First-principles data

| Compound | Symmetry | System | Functional | Remark | Result |
|---|---|---|---|---|---|
| TiSi₂NbC₄ | #156 | biaxially strained by -1.6% in the (0001) plane | GGA-PBE | - | near-Fermi-level density of states (DOS, window half-width ≈ 0.2 eV) 0.320 states/eV per atom |
| TaRuIrCo | #47 | -1.6% [100] uniaxial strain | r2SCAN meta-GGA | - | near-Fermi-level density of states (DOS, window half-width ≈ 0.2 eV) 0.824 states/eV per atom; avg. Fermi velocity vF 3.902 10⁵ m/s; total energy per atom referenced to zero strain 2.646 meV atom⁻¹; uniaxial stress σ (positive in tension) -3.776 GPa |
| TaV₂MoSe₆ | #146 | - | MS2 | doubtful | near-Fermi-level density of states (DOS, window half-width ≈ 0.2 eV) 0.346 states/eV per atom; spin polarization around the Fermi energy 79.85 %; largest local spin magnetic moment μ_spin 2.030 μ_B |
| CsCl-type CoTi | - | - | GGA-PBE | - | near-Fermi-level density of states (DOS, window half-width ≈ 0.2 eV) 0.956 states/eV per atom; avg. Fermi velocity vF 3.367 10⁵ m/s; largest local spin magnetic moment μ_spin 0.908 μ_B |
| Pt₃SSe₃Te₂ | #156 | (0001) in-plane biaxial strain of +1.5%, no out-of-plane cell relaxation | GGA-PBE | doubtful | near-Fermi-level density of states (DOS, window half-width ≈ 0.2 eV) 0.289 states/eV per atom |
| PtCo₃Ge₂Si₂ | #6 | +2% [001] uniaxial strain | TPSS | - | near-Fermi-level density of states (DOS, window half-width ≈ 0.2 eV) 0.345 states/eV per atom |
| Ga₂SSeTe | - | nanosheet | GGA-PBEsol | - | near-Fermi-level density of states (DOS, window half-width ≈ 0.2 eV) 0.247 states/eV per atom |
| CrSSe | #156 | biaxially strained by -4.5% in the (0001) plane | SCAN | - | near-Fermi-level density of states (DOS, window half-width ≈ 0.2 eV) 0.435 states/eV per atom; avg. Fermi velocity vF 4.198 10⁵ m/s; spin polarization around the Fermi energy 66.96 %; largest local spin magnetic moment μ_spin 2.671 μ_B |
| La₂WS₆ | #148 | - | GGA-PBE | doubtful | near-Fermi-level density of states (DOS, window half-width ≈ 0.2 eV) 0.142 states/eV per atom |
| SnCuO₂ | - | nanosheet | DFT-LDA | doubtful | near-Fermi-level density of states (DOS, window half-width ≈ 0.2 eV) 0.279 states/eV per atom |
| BiSbS3 | Immm | - | TPSS | - | near-Fermi-level density of states (DOS, window half-width ≈ 0.2 eV) 0.237 states/eV per atom |
| Pt₅HgP | #123 | (001) in-plane biaxial strain of +3.6%, no out-of-plane cell relaxation | GGA-PBE | - | near-Fermi-level density of states (DOS, window half-width ≈ 0.2 eV) 0.592 states/eV per atom; total energy per atom referenced to zero strain 54.58 meV atom⁻¹; average in-plane normal stress (+ tensile, − compressive) 13.26 GPa |
| CoSnF₆ | #225 | - | r²SCAN+rVV10 | doubtful: the run may have ended in a false, metastable or unconverged electronic or spin state | near-Fermi-level density of states (DOS, window half-width ≈ 0.2 eV) 1.033 states/eV per atom |
| BaNi₂GaSi | #107 | - | GGA-PBE | - | near-Fermi-level density of states (DOS, window half-width ≈ 0.2 eV) 0.501 states/eV per atom |
| Y2InGa5 | I4/mmm | - | GGA-PBE | doubtful | near-Fermi-level density of states (DOS, window half-width ≈ 0.2 eV) 0.381 states/eV per atom |
| SnSb | #123 | +1.5% [110] uniaxial strain | PBE+D3(BJ) | - | near-Fermi-level density of states (DOS, window half-width ≈ 0.2 eV) 0.534 states/eV per atom; total energy per atom referenced to zero strain 0.183 meV atom⁻¹; uniaxial stress σ (positive in tension) 0.169 GPa |
| MoReS₂Se₂ | #187 | - | DFT-LDA | - | near-Fermi-level density of states (DOS, window half-width ≈ 0.2 eV) 0.467 states/eV per atom |
| AuSbPI | #156 | - | PBE+D3(BJ) | - | near-Fermi-level density of states (DOS, window half-width ≈ 0.2 eV) 0.523 states/eV per atom |
| FeNiB₂ | #11 | +1.5% [100] uniaxial strain | rVV10 | - | near-Fermi-level density of states (DOS, window half-width ≈ 0.2 eV) 0.384 states/eV per atom |
| La₂AgCuAs₄ | #115 | lattice parameters set to La₂AgCuSb₄ values | LAK | - | near-Fermi-level density of states (DOS, window half-width ≈ 0.2 eV) 0.436 states/eV per atom |
| HfNbGe₄ | #22 | (001) in-plane biaxial strain of +3%, no out-of-plane cell relaxation | GGA-PBE | - | near-Fermi-level density of states (DOS, window half-width ≈ 0.2 eV) 0.339 states/eV per atom; total energy per atom referenced to zero strain 22.65 meV atom⁻¹; average in-plane normal stress (+ tensile, − compressive) 6.757 GPa |
| Pb₅C₄Ge | #44 | - | WC | - | near-Fermi-level density of states (DOS, window half-width ≈ 0.2 eV) 0.108 states/eV per atom |
| ThRu₃Si₂ | #191 | biaxially strained by +3% in the (112̄0) plane | AM05 | - | near-Fermi-level density of states (DOS, window half-width ≈ 0.2 eV) 0.753 states/eV per atom |
| TiTaMo₂ | #47 | - | GGA-PBE | - | near-Fermi-level density of states (DOS, window half-width ≈ 0.2 eV) 1.164 states/eV per atom; avg. Fermi velocity vF 4.631 10⁵ m/s |
| Zr3STe5 | P3m1 | - | r²SCAN+D3(BJ) | - | near-Fermi-level density of states (DOS, window half-width ≈ 0.2 eV) 0.172 states/eV per atom |
| Hf₂ZrCAs | #160 | - | TPSS | - | near-Fermi-level density of states (DOS, window half-width ≈ 0.2 eV) 0.534 states/eV per atom |
| Ag₃Cu₂NiSn₂ | #38 | (010) in-plane biaxial strain of -2.25%, no out-of-plane cell relaxation | RPBE | - | near-Fermi-level density of states (DOS, window half-width ≈ 0.2 eV) 0.394 states/eV per atom |
| WMoTe₄ | - | nanosheet, under an in-plane biaxial strain of +0.75% | GGA-PBE | - | near-Fermi-level density of states (DOS, window half-width ≈ 0.2 eV) 0.179 states/eV per atom |
| MnCo₆Pt | #123 | - | GGA-PBE | - | near-Fermi-level density of states (DOS, window half-width ≈ 0.2 eV) 1.563 states/eV per atom; spin polarization around the Fermi energy -21.64 %; largest local spin magnetic moment μ_spin 1.609 μ_B |
| Si3C | R3m | - | PBE+D3(BJ) | - | near-Fermi-level density of states (DOS, window half-width ≈ 0.2 eV) 0.185 states/eV per atom; avg. Fermi velocity vF 6.412 10⁵ m/s |
| Hf3CN2 | P-3m1 | - | GGA-PBEsol | - | near-Fermi-level density of states (DOS, window half-width ≈ 0.2 eV) 0.264 states/eV per atom |
| Ge₂Al₂Te₅ | #164 | - | DFT-LDA | doubtful | near-Fermi-level density of states (DOS, window half-width ≈ 0.2 eV) 0.130 states/eV per atom |